Simulation summary

tetragonal PbTiO3 in P4mm
functional: DD-r²SCANH with spin-orbit coupling
excess of the least direct gap over the band gap by DD-r2SCANH: 0.80 eV

BiTiSbO6 in P312
functional: DD-r²SCANH with spin-orbit coupling
excess of the least direct gap over the band gap by DD-r2SCANH: 0.00 eV

SrHfN2 in P4/nmm
functional: DD-r²SCANH with spin-orbit coupling
excess of the least direct gap over the band gap by DD-r2SCANH: 0.00 eV

Ag2GaSe2I in Cc
functional: DD-r²SCANH with spin-orbit coupling
excess of the least direct gap over the band gap by DD-r2SCANH: 0.00 eV

SrMgSbH in P3m1
functional: DD-r²SCANH with spin-orbit coupling
excess of the least direct gap over the band gap by DD-r2SCANH: 0.80 eV

Rb(AsF3)(BF4) in R3
functional: DD-r²SCANH with spin-orbit coupling
excess of the least direct gap over the band gap by DD-r2SCANH: 0.04 eV

HgAs2O6 in P-31m
functional: DD-r²SCANH with spin-orbit coupling
excess of the least direct gap over the band gap by DD-r2SCANH: 0.88 eV

Li2Zn2Ga3P5 in I-4m2
functional: DD-r²SCANH with spin-orbit coupling
excess of the least direct gap over the band gap by DD-r2SCANH: 0.13 eV

Cs2AgClF8 in Immm
functional: DD-r²SCANH with spin-orbit coupling
excess of the least direct gap over the band gap by DD-r2SCANH: 0.01 eV

V2O5 (divanadium pentoxide) in Cmcm
functional: DD-r²SCANH
excess of the least direct gap over the band gap by DD-r2SCANH: 0.30 eV

KAlSiTe4 in I222
functional: DD-r²SCANH with spin-orbit coupling
excess of the least direct gap over the band gap by DD-r2SCANH: 0.00 eV

KLi2SbS4 in I-42m
functional: DD-r²SCANH with spin-orbit coupling
excess of the least direct gap over the band gap by DD-r2SCANH: 0.00 eV

KCu3S2 in C2/m
functional: DD-r²SCANH with spin-orbit coupling
excess of the least direct gap over the band gap by DD-r2SCANH: 0.08 eV

Cu2ZrBr6 in Cm
functional: DD-r²SCANH with spin-orbit coupling
excess of the least direct gap over the band gap by DD-r2SCANH: 0.05 eV

LiZnP (lithium zinc phosphide) in F-43m
functional: DD-r²SCANH with spin-orbit coupling
excess of the least direct gap over the band gap by DD-r2SCANH: 0.77 eV

LiAgSn2Te3 in R3m
functional: DD-r²SCANH with spin-orbit coupling
excess of the least direct gap over the band gap by DD-r2SCANH: 0.00 eV

NaSc(SO4)2 in C2/m
functional: DD-r²SCANH
excess of the least direct gap over the band gap by DD-r2SCANH: 0.00 eV

BeScON in P3m1
functional: DD-r²SCANH
excess of the least direct gap over the band gap by DD-r2SCANH: 1.01 eV

cotunnite-type strontium dihydride
functional: DD-r²SCANH with spin-orbit coupling
excess of the least direct gap over the band gap by DD-r2SCANH: 0.81 eV

KSrTaO4 in I4mm
functional: DD-r²SCANH with spin-orbit coupling
excess of the least direct gap over the band gap by DD-r2SCANH: 0.23 eV

Bi2O3 (bismuth sesquioxide) in C2/m
functional: DD-r²SCANH with spin-orbit coupling
excess of the least direct gap over the band gap by DD-r2SCANH: 0.40 eV

chalcopyrite cadmium germanium diphosphide in I-42d
functional: DD-r²SCANH with spin-orbit coupling
excess of the least direct gap over the band gap by DD-r2SCANH: 0.00 eV

tetragonal lanthanum orthovanadate
functional: DD-r²SCANH with spin-orbit coupling
excess of the least direct gap over the band gap by DD-r2SCANH: 0.04 eV

Na2Ca3I8 in R-3m
functional: DD-r²SCANH with spin-orbit coupling
excess of the least direct gap over the band gap by DD-r2SCANH: 0.00 eV

berlinite (aluminium orthophosphate)
functional: DD-r²SCANH
excess of the least direct gap over the band gap by DD-r2SCANH: 0.09 eV

LiSrSb in Pnma
functional: DD-r²SCANH with spin-orbit coupling
excess of the least direct gap over the band gap by DD-r2SCANH: 0.00 eV

orthorhombic ZnSiN2 in Pna21
functional: DD-r²SCANH with spin-orbit coupling
excess of the least direct gap over the band gap by DD-r2SCANH: 0.31 eV

Al2WO6 in P-31m
functional: DD-r²SCANH with spin-orbit coupling
excess of the least direct gap over the band gap by DD-r2SCANH: 0.51 eV

Cs2S2O3·H2O in C2/m
functional: DD-r²SCANH with spin-orbit coupling
excess of the least direct gap over the band gap by DD-r2SCANH: 0.05 eV

KSbH2 in C2
functional: DD-r²SCANH with spin-orbit coupling
excess of the least direct gap over the band gap by DD-r2SCANH: 0.36 eV

TiWO2(PO4)2 in P1
functional: DD-r²SCANH with spin-orbit coupling
excess of the least direct gap over the band gap by DD-r2SCANH: 0.08 eV

TlHF2 in I4/mcm
functional: DD-r²SCANH with spin-orbit coupling
excess of the least direct gap over the band gap by DD-r2SCANH: 0.10 eV